First-principles data

crystal & symmetry & experimental value & theory & remark & result \\
\hline
SnO & P4/ncc, No. 130 & SnO (romarchite, P4/nmm): formation enthalpy -285.8 kJ/mol & HSE06+D3 & - & E$_{form}$ -1.21 eV atom⁻¹ \\
Zn4TeO7 & F-43m & - & r2SCAN & - & K$_{0}$ 145 GPa \\
ScInSiO$_{5}$ & Pnma, No. 62 & - & HSE06 & - & E$_{form}$ -2.68 eV atom⁻¹ \\
GaZr4P2Te4 & P2/m & - & r2SCAN & - & elastic shear modulus 22 GPa; Young's modulus 53 GPa \\
La$_{2}$Pt$_{2}$O$_{7}$(111) slab & Fd$\bar{3}$m, No. 227 & - & r2SCAN & may be polar & surface energy per unit area 1.31 J m-2 \\
Mg$_{2}$SbN$_{3}$ & C2/m, No. 12 & - & r2SCAN & - & elastic shear modulus 137 GPa; Young's modulus 323 GPa \\
ordered NiGa$_{0.5}$Al$_{0.5}$ & P4/mmm, No. 123 & - & PBEsol & - & elastic shear modulus 64 GPa; Young's modulus 171 GPa \\
Be2GaPN4 & Pmn21 & - & HSE06 & - & theoretical band gap 6.19 eV \\
V$_{3}$(PO$_{4}$)$_{2}$ & P4$_{3}$32, No. 212 & - & HSE06 & - & E$_{form}$ -2.50 eV atom⁻¹ \\
Mg$_{2}$As$_{2}$O$_{7}$(010) slab & C2, No. 5 & - & r2SCAN & - & surface energy per unit area 0.93 J m-2 \\
Cs5Ir14O28 & P-6 & - & r2SCAN & the magnetic order is undecided & highest magnetic moment on any atom 0.30 Bohr magnetons; magnetization 0.13 T; abs((N_↑ − N_↓)/(N_↑ + N_↓)) at E$_{F}$ 59 %; energy gain of the FM state over the most stable alternative spin configuration 0.0 meV per magnetic atom \\
TiTaS & P4/nmm & - & r2SCAN & - & elastic shear modulus 51 GPa; Young's modulus 121 GPa \\